Calculated properties

formula & space group & functional & bulk elastic modulus [GPa] \\
\hline
CoPtO$_{4}$ (cobalt platinum oxide) & P2$_{1}$/c, no. 14 & r2SCAN+U & 196 \\